Computed values

We ran GGA-PBEsol on LaIr2GaGe in P4/nmm and found that its DOS within ~0.2 eV of EF is 0.616 states/eV per atom, its GH is 44.90 GPa, its Hill-averaged Young's modulus is 123.1 GPa, its elastic stiffness coefficient c11 is 201.8 GPa, its elastic stiffness coefficient c12 is 145.8 GPa and its elastic stiffness coefficient c13 is 127.9 GPa. We ran r²SCAN on a (100)-oriented V₂TiMoO₈ surface in Cmm2 (9.7 Å thick) and found that its avg. NN distance rNN is 1.852 Å, its z_max − z_min of the slab's atomic positions is 9.003 Å and its closest atom–atom distance is 1.659 Å. When a neutral vacant Ca site (site 1 of 2) in KCa₂O₆I in R3 (40-atom cell, μi = μi(pure element)) is calculated with HSE (remark: doubtful: it includes the strain energy of another functional's geometry), the defect formation energy is 10.2 eV. When substitutional Ag on the Al site in 211 MAX phase V₂AlC (1/8 substitution) is calculated with r²SCAN+SOC, the substitution energy E_sub is 1.5 eV. We ran r²SCAN on a neutral vacant Nb site (site 1 of 2) in ZrNb₂N₃ in R32 (48-site supercell) and found that its mean outward displacement of first-shell atoms from the defect site is 0.097 Å and its max. displacement of host atoms is 0.123 Å. We ran r²SCAN on a neutral vacant Sr site (site 4 of 4) in Sr₇In₃O₂ in P2/m (24-site supercell) and found that its DOS within ~0.4 eV of EF is 0.487 states/eV per atom. When ordered Hf₀.₅Ti₀.₅O₂ in P4/nbm is calculated with HSE, the computed E_gap is 4.6 eV. When Hf0.5Ti0.5O2 (orthorhombic, Pbcn) is measured, the optical gap is 3.42 eV (film, annealed, indirect allowed transition, XPS Hf:Ti 0.38:0.62, optical absorption). When Ni₉Sn₂Sb in P4/mmm is calculated with DFT-LDA, the DOS within ~0.4 eV of EF is 0.597 states/eV per atom. We ran DFT-LDA on Sc₂Ag₂C in R3̄m (remark: doubtful: it includes the strain energy of another functional's geometry) and found that its formation energy per atom is -0.3 eV atom⁻¹. We ran HSE on BaCu₂P₄ in Fddd and found that its computed E_gap is 0.7 eV. We ran BEEF-vdW on a (100)-oriented SrMg₂InSn surface in I4mm (7.0 Å thick) (remark: doubtful: it includes the strain energy of another functional's geometry) and found that its specific surface energy is 0.8 J/m². When a (112̄0)-oriented PdSn surface in P6₃/mmc (8.1 Å thick) is calculated with EV93 (remark: doubtful), the DOS within ~0.2 eV of EF is 0.545 states/eV per atom. When Fe₂Ir₄GaAl in P4/mmm is calculated with GGA-PBEsol, the DOS within ~0.4 eV of EF is 0.774 states/eV per atom, the spin polarisation of the electronic states near the Fermi level is -64.33 % and the max. atomic spin moment ms is 3.147 Bohr magnetons. When Cr substituting for Zr (8-fold site) in Mn5Si3-type Zr5Si3 in P63/mcm (1 in 20) is calculated with HSE, the DOS within ~0.4 eV of EF is 0.418 states/eV per atom. We ran r²SCAN+rVV10 on a neutral vacant Y site in Ca₃Y₃AgS₈ in R3̄m (30-site supercell) and found that its cell spin magnetic moment is 1 Bohr magnetons and its max. atomic spin moment ms is 0.242 Bohr magnetons. When substitutional Cr on the W site (site 3 of 3) in Ta₆W₅Al in C2/m (1/10 substitution) is calculated with MS0 (remark: doubtful: it includes the strain energy of another functional's geometry), the substitution energy E_sub is 0.4 eV.